Simulation summary

stannite Cu2ZnGeSe4 [No. 121] by r²SCAN+rVV10 (remark: doubtful: it includes the strain energy of another functional's geometry) => formation energy -0.42 eV/atom
CaHgZnS3 [No. 156] by r²SCAN => electron effective mass 0.16 m_e